DFT results

Formula	Symmetry	Case	Functional	Remark	Result
InPdCoTi	P4/nmm, no. 129	-	PET-OMat-S (machine-learned potential)	-	G_VRH 44.46 GPa; VRH Young's modulus 120.5 GPa; elastic stiffness c11 176.8 GPa; elastic stiffness c12 97.12 GPa; elastic stiffness c13 136.4 GPa; elastic stiffness c33 181.5 GPa
CoFeRu₄Sc₆	P4/mmm, no. 123	(1,1) superlattice	r2SCAN meta-GGA	doubtful	DOS within ~0.4 eV of E_F 0.704 states/eV per atom
Ti4MoCo3	P4/mmm	-	GGA-PBEsol	-	volume per atom 13.3 Å³ per atom
Ti₂C	P-3m1, no. 164	-	HSE06 hybrid DFT	-	ΔH_f -0.75 eV/atom
PdPtSi	P4/nmm, no. 129	-	SCAN	doubtful: it includes the strain energy of another functional's geometry	ΔH_f -0.75 eV/atom
ScLuSe₄	P4/nmm, no. 129	(2,2) superlattice	GGA-PBEsol	-	volume per atom 20.5 Å³ per atom
Mg₂SrBaP₂H₂	P3m1, no. 156	(1,1) superlattice	PET-OMat-S (machine-learned potential)	-	G_VRH 27.06 GPa; VRH Young's modulus 65.99 GPa; elastic stiffness c11 101.3 GPa; elastic stiffness c12 44.06 GPa; elastic stiffness c13 23.60 GPa; elastic stiffness c33 33.44 GPa
RuFeK₂O₆	Fm-3m, no. 225	(1,1) superlattice	LDA (VWN)	-	DOS within ~0.4 eV of E_F 0.516 states/eV per atom; spin polarization near the Fermi level 12.56 %; largest atomic spin magnetic moment 3.318 μB
Al₄RuOs	P2₁/c, no. 14	(2,2) superlattice	HSE06 hybrid DFT	-	calculated VBM–CBM gap 0.00 eV
LuHBr₂	P6₃/mmc, no. 194	-	PET-OMAD-S+D3(BJ) (machine-learned potential)	-	elastic stiffness c44 7.71 GPa; Poisson's ratio ν_H in the Hill approximation 0.249
Mo2SiP	P21/c	2 + 2 superlattice	r2SCAN meta-GGA	-	volume per atom 14.7 Å³ per atom
Pd₄W	I4/m, no. 87	-	BEEF-vdW	-	DOS within ~0.4 eV of E_F 0.725 states/eV per atom
Au₂KP	I-42d, no. 122	-	TASK	-	calculated VBM–CBM gap 1.77 eV
CuPrO₃	R-3c, no. 167	-	GGA-PBEsol	-	theoretical density 7.585 g/cm³; avg. NN distance r_NN 2.025 Å; lattice constant a 5.486 Å; c 12.72 Å; average distance between Pr and its 9 nearest neighbours 2.540 Å
GaCoFeMn	Pmm2, no. 25	(2,2) superlattice	GGA-PBEsol	doubtful	volume per atom 11.4 Å³ per atom
NbBiO₄	Cmc2₁, no. 36	-	WC	-	ΔH_f -2.20 eV/atom